Simulation summary

Compound, Space group, System, Functional, Remark, Result
scandium trialuminide, Pm3̄m, "isolated 0.61 nm thick (100) slab, thickness 3 atomic layers, two Al-terminated surfaces, plus an ordered top-side Cl adlayer, areal density 6 at./nm²", RPBE on rescaled r2SCAN geometries, this method missed its lab check on elements' work functions, work function (mean of the top and bottom faces) 4.29 eV
I overlayer of adatoms on Al-terminated Al₃Ti(110), -, slab area 1.4 × 10⁻¹⁴ cm² per cell, rev-vdW-DF2, -, work function (0.7 per nm²) 4.44 eV; mean Bader charge per adsorbate (0.7 per nm²) -0.71 e; work function (2.1 per nm²) 4.56 eV; mean Bader charge per adsorbate (2.1 per nm²) -0.69 e; work function (2.9 per nm²) 4.62 eV; mean Bader charge per adsorbate (2.9 per nm²) -0.69 e
CN-covered Cu(111), -, slab area 0.9 × 10⁻¹⁴ cm² per cell, rev-vdW-DF2, the surface itself rearranges, work function (7.8 per nm²) 7.53 eV; mean Bader charge per adsorbate (7.8 per nm²) -0.53 e
an adlayer of acac on Ir(111), -, "1.03 nm² cell, acac: acetylacetonate", rev-vdW-DF2, "at best metastable in rev-vdW-DF2; a forced packing, past saturation", work function (4.8 per nm²) 4.04 eV; mean Bader charge per adsorbate (4.8 per nm²) -0.53 e